La3PtIn11 in P4/mmm / r²SCAN / width of the photon-energy range with hyperbolic dispersion 0.00 eV / avg. Im ε_inter for λ from 800 to 2500 nm 48
monoclinic CaPd₂In₂ in P2₁/m / r²SCAN / width of the photon-energy range with hyperbolic dispersion 0.00 eV / avg. Im ε_inter for λ from 800 to 2500 nm 28
monoclinic Zr₃Pd₂Pt in P2₁/m / r²SCAN / width of the photon-energy range with hyperbolic dispersion 0.00 eV / avg. Im ε_inter for λ from 800 to 2500 nm 41
ScGa in I41/amd / r²SCAN / width of the photon-energy range with hyperbolic dispersion 0.00 eV / avg. Im ε_inter for λ from 800 to 2500 nm 28
Pd4AgAu4 in I4/mmm / r²SCAN / width of the photon-energy range with hyperbolic dispersion 0.00 eV / avg. Im ε_inter for λ from 800 to 2500 nm 27
tetragonal NbRu₃ in I4/mmm / r²SCAN / width of the photon-energy range with hyperbolic dispersion 0.00 eV / avg. Im ε_inter for λ from 800 to 2500 nm 71
Ni2InSn2 in Pmmn / r²SCAN / width of the photon-energy range with hyperbolic dispersion 0.00 eV / avg. Im ε_inter for λ from 800 to 2500 nm 41
Mg3Ag4Sn2 in C2/m / r²SCAN / width of the photon-energy range with hyperbolic dispersion 0.00 eV / avg. Im ε_inter for λ from 800 to 2500 nm 33